| Compound | System | Theory | Remark | Result |
|---|---|---|---|---|
| OH-terminated α-cristobalite SiO₂(101) with 4.9 single Si-OH groups per nm² | band of the O-H stretch of OH bonded to Hf and Si (one mode per cell) at the reacting site before the step Hf-O-H* + HfCl4 → Hf-O-HfCl3* + HCl (earlier: HfCl4 binds at O-H and loses Cl as HCl, then H2O replaces the grafted group's Cl with OH, releasing HCl (three times)), cell area 1.6 nm² | rev-vdW-DF2 | such values missed their lab check in r2SCAN+rVV10 | harmonic frequency 3574 1/cm |
| Si(110) with 100% of its topmost atoms present as Si–H (one H each) | band of the rock of CH3 bonded to Si (mixed with the antisymmetric Si-C stretch of CH3 bonded to Si; the 2nd highest in wavenumber of 3 such; 2 modes per cell) at the reacting site after the step Si-H* + SiMe3(NMe2) → Si-SiMe3* + HNMe2, cell area 1.3 nm² | rev-vdW-DF2 | the product may have lower forms | harmonic vibrational frequency (intensity-weighted average) 733 1/cm |
| amorphous Si₃N₄ with surface NH₂ (4.3 nm⁻²) and NH (4.3 nm⁻²) | band of the bend of NH bonded to two Si (the 2nd highest in wavenumber of 3 such; 3 modes per cell), cell area 1.2 nm² | rev-vdW-DF2 | such values missed their lab check in r2SCAN+rVV10; one small patch, and a learned potential made the glass | harmonic vibrational frequency (intensity-weighted average) 1078 1/cm |
| hydroxylated (1̄11) face of monoclinic-phase HfO₂ with singly coordinated OH at 2.3 nm⁻² and bridging OH at 2.3 nm⁻² | band of the bend of OH bonded to two Hf (the 3rd highest in wavenumber of 4 such; one mode per cell) at the reacting site before the step (O)2HfCl2* + H2O → (O)2HfCl(OH)* + HCl (earlier: HfCl4 binds at O-H and loses Cl as HCl, then the grafted group loses Cl as HCl to another O-H), cell area 1.3 nm² | PBEsol | such values missed their lab check in r2SCAN+rVV10 | harmonic frequency 978 1/cm |